Computed values

Q: What does TASK on r2SCAN geometries give for Zn2SnO4 (P4122), with 12.5% of Zn replaced by Sb (3.1 × 10^21 cm^-3) (periodic array of neutral dopants, site beside 4 O, at the undoped r2SCAN lattice, site symmetry 2, no spin-orbit coupling) (remark: the same calculation in HSE06 missed its lab check)?
A: The rise of the absorption edge (undoped host with as many electrons in rigid bands) is 1.800 eV, the optical effective mass (undoped host with as many electrons in rigid bands) is 0.619 m_e and the unscreened plasma energy (undoped host with as many electrons in rigid bands) is 2.62 eV.

Q: What does DFT-r2SCAN give for the Cl-Li pair (Cl_O–Li_Ga) in monoclinic gallium(III) oxide (charge -1, on the Ga site with 4 O at 1.84 to 1.87 Å and the O site with 3 Ga at 1.84 to 1.94 Å, atom: Cl with 1 Li at 2.28 Å, 2 Ga at 2.32 Å and 5 O at 2.90 to 2.95 Å, part of the defect)?
A: The Bader charge of Cl (ground state) is -0.64 e.

Q: What does DFT-r2SCAN give for an O atom (bonded to 4 In; 2.23 Å from the defect) at interstitial H (charge -1; as H on metal; nearest metals Ga at 1.5 Å, In at 2.0 Å, In at 2.8 Å, Ga at 3.1 Å and In at 3.5 Å) in amorphous In-Ga oxide (In:Ga = 1:1) (remark: not checked against measurements; a learned potential made the glass; usually not the lowest form at this charge; without the cell's charged background, about 0.2 eV higher per unit of positive charge; with the core hole its sign may differ)?
A: The initial-state O 1s binding-energy shift (relative to its element's mean in the defect-free film) is -0.21 eV and the initial-state O 1s binding-energy shift (relative to the same atom without the defect) is -0.05 eV.

Task: estimate the HSE06 on r2SCAN geometries result for a Zn atom (bonded to 4 O; 3.19 Å from the defect) at two interstitial H from a split H2 (charge 0; as one H on metal and a hydroxyl; the metals nearest to either H are Zn at 1.6 Å, Zn at 2.4 Å, Zn at 2.5 Å, In at 2.6 Å and In at 2.7 Å) in amorphous In-Zn oxide (In:Zn = 1:5) (remark: such values missed their lab check; a learned potential made the glass; includes a lasting rearrangement of the glass).
Answer: quadrupole coupling C_Q of ⁶⁷Zn -28.3 MHz

Q: What does HSE06 ΔSCF on r2SCAN+rVV10 geometries give for an N atom (in C9H17N2O3Ti; bonded to 2 C and Ti; one of 2 alike) of the adsorbed product of the step O-Ti(C5H5)(NMe2)2* + O3 → O-Ti(NMe2)2(C5H5O3)* (earlier: TiCp(NMe2)3 binds at O-H and loses NMe2 as HNMe2) on SiO2(101) (α-cristobalite, single SiOH: 4.9 nm⁻²) (coverage 0.61 per nm²) (remark: its lab check passed, but had no case like this; the product may have lower forms)?
A: The core-level N 1s binding energy (from the vacuum level of the adsorbate-free surface, calibrated to one measured line) is 403.80 eV.

Task: estimate the HSE06-D3(BJ)//r2SCAN+rVV10 with a ωB97M-V cluster correction result for the etch step (*GeH)(*Si)2Si(OH) + HCl(g) → (*GeH)(*Si)2SiCl + H2O(g) (HCl replacing OH) on Si0.5Ge0.5(100), with OH on each dimer's Si and H on its Ge, on alternate sides of the row (at the Si that starts bonded to O at 1.66, Si at 2.35, Si at 2.36 and Ge at 2.47 Å, whose 1.66 Å bond breaks, 1.22 nm² cell) (remark: r2SCAN+rVV10 missed its lab check on barriers; one random arrangement of the alloy).
Answer: activation barrier (from the adsorbed state) 0.79 eV, transition-state energy (relative to the separated reactants) 0.38 eV and reverse barrier (from the adsorbed products) 1.02 eV

Q: What does TASK give for an O vacancy with added 2 H near the interface of amorphous HfO2 on amorphous SiO2 (2.7 Å into the amorphous HfO2 from interface 1) (remark: one site in one model; shallow levels aren't counted; the passivant doesn't stay bonded at the defect)?
A: The stable charge with the Fermi level at the VBM of amorphous HfO2 is 4 e and the stable charge with the Fermi level at the CBM of amorphous HfO2 is -2 e.

Task: estimate the DFT-PBEsol result for randomly placed Ta atoms on Mo sites in Mo in Im-3m (25.0 per 100 lattice sites).
Answer: root-mean-square displacement of the atoms from their lattice sites 0.04 Å and largest principal strain against the perfect crystal at equal volume (in any cell, uncertain by up to 2 points) 0.1 %